Calculated properties

[r2SCAN] rhombohedral Sr2CuO2At (space group R-3m), Cd(Cu), 1 in 4: net spin moment of the cell = 1 μB, largest spin moment on one atom = 0.180 μB
[LDA] rhombohedral Mg5Zn (space group R32), Hg(Zn), 1 in 8 (remark: doubtful: it includes the strain energy of another functional's geometry): substitution energy = -0.80 eV
[HSE06] stannite Cu2ZnSiTe4 (space group I-42m), Fe substituting for Cu, 1 in 8: calculated widest gap near the Fermi level = 0.876 eV, calculated gap between filled and empty levels = 0.876 eV, net spin moment of the cell = 3 μB, largest spin moment on one atom = 2.849 μB; vs observed: undoped Cu2ZnSiTe4 (stannite, I-42m): band gap = 1.47 eV (300 K, direct)
[HSE06] rhombohedral CoCl3 (space group R-3), 2D form, 1 layer (remark: doubtful): mean electron effective mass = 2.85 m_e
[HSE06] PtNi3 (space group I4/mmm), (100) surface, 5.4 Å film (remark: doubtful: the cells may be in different spin or electronic states, so their differences needn't come from the stated change): work function = 4.32 eV
[PBEsol] orthorhombic CrGa2Sb2 (space group Ibam), (010) face, 11.7 Å film: surface energy = 0.46 J/m2
[PBEsol] CrHfAs2 (space group P-3m1), V substituting for Hf, 1 in 8: substitution energy = 1.44 eV
[HSEsol] 2H-YCuO2 (space group P6_3/mmc), Mn(Cu), 1 in 8: calculated widest gap near the Fermi level = 1.423 eV, calculated gap between filled and empty levels = 1.402 eV, net spin moment of the cell = 4 μB, largest spin moment on one atom = 3.595 μB; vs observed: undoped YCuO2 (phase not stated): optical gap = 3.5 eV
[SOGGA] Ti7VC2N6 (space group P1), neutral Ti vacancy (site 6 of 7), 32-atom cell: density of states within about 0.4 eV of the Fermi level = 0.382 states/eV per atom
[r2SCAN] trigonal ZrOsAs (space group P31m), neutral C(i), 27-atom cell: density of states within about 0.4 eV of the Fermi level = 0.350 states/eV per atom
[HISS] tetragonal BaRh2Zn2 (space group I4/mmm), (100) face, 4.5 Å film (remark: doubtful): density of states within about 0.2 eV of the Fermi level = 0.355 states/eV per atom
[r2SCAN] wurtzite AlAs (space group P6_3mc): elastic constant C33 = 161.0 GPa, elastic constant C44 = 35.83 GPa, Poisson's ratio (Hill average) = 0.258, longitudinal speed of sound in a polycrystal = 6.024 km/s, transverse speed of sound in a polycrystal = 3.440 km/s, elastic Debye temperature = 400.8 K; vs observed: AlAs (F-43m): longitudinal speed of sound = 5.7 km/s (approximate, derived from GaAs/AlAs superlattice line frequencies with elastic model, along growth axis, Raman folded acoustic phonons); AlAs (cubic, F-43m): Debye temperature = 417 K (300 K); AlAs (zincblende, F-43m): Poisson's ratio = 0.3